C2H6 adsorbed on silanol-terminated α-quartz SiO2(0001), 9.7 geminal Si–OH nm⁻², coverage 0.70 per nm², intact | rev-vdW-DF2//r2SCAN+rVV10 (remark: the same calculation in r2SCAN+rVV10 missed its lab check) | adsorption energy E_ads (negative = exothermic): -0.17 eV
CF2 adsorbed on Si(111) with monolayer CH3 termination of the top Si atoms, coverage 0.87 per nm², intact | rev-vdW-DF2//r2SCAN+rVV10 (remark: not checked against measurements; at best metastable, as a reacted form is lower in r2SCAN+rVV10) | adsorption energy E_ads (negative = exothermic): -0.12 eV
C2H6 adsorption on fluorinated monoclinic HfO2(001), bridging F coverage 7.6 nm⁻², coverage 0.95 per nm², intact | RPBE-D3//r2SCAN+rVV10 (remark: not checked against measurements; one of several forms of this termination; the surface is metastable, as it has a lower form) | adsorption energy E_ads (negative = exothermic): -0.29 eV
NHNH on Mo(111) | r2SCAN+rVV10//rev-vdW-DF2 (remark: the same calculation in rev-vdW-DF2 missed its lab check) | E_ads (negative if bound): -3.29 eV | ΔEf [NH3(g)/H2(g) reference]: 0.29 eV